Computed values

Calculations on zirconium silicate (I4₁/amd) ((110) in-plane biaxial strain of -1%) with HSE06 yield a calculated band gap of 6.5 eV. Experiment gives unstrained ZrSiO4 (body-centred tetragonal, I41/amd) a band gap of 6.5 eV (approximate experimental value).
Calculations on Sb₃GaS₃Se₃ (R3) (constrained to the In₃GaS₃Se₃ lattice) with HSE12s yield a calculated band gap of 1.2 eV.